low-density amorphous structure of InGaZnO4 at 5.24 grams per cubic centimetre, O atom (of a hydroxyl; neighbours Zn at 1.97 Å (which has 5 O), In at 2.14 Å (6 O); H at 0.978 Å; 0.98 Å from the defect) at interstitial H (charge -1; as a hydroxyl; nearest metals Zn at 2.5 Å, In at 2.7 Å, In at 2.9 Å, Zn at 3.0 Å and In at 3.4 Å) / r²SCAN (remark: not checked against measurements; a learned potential made the glass; the structure isn't a minimum in HSE06; it may ionize in a larger cell; metals trap two of the electrons, and in HSE06 such forms are almost never as stable as charge +1; without the cell's charged background, about 0.2 eV higher per unit of positive charge; with the core hole its sign may differ) / initial-state O 1s core-level shift (CLS) from the mean O binding energy in the defect-free film -0.48 eV / initial-state O 1s core-level binding energy shift relative to the same atom in the defect-free structure -0.21 eV